Calculated properties

- CeNaSe₂ (space group R3̄m): DFT (PBEsol) unit cell dimension a 4.234 Å, unit-cell parameter c 20.58 Å; vs lab value: a = 4.303 Å (α-NaFeO2 type, hexagonal axes)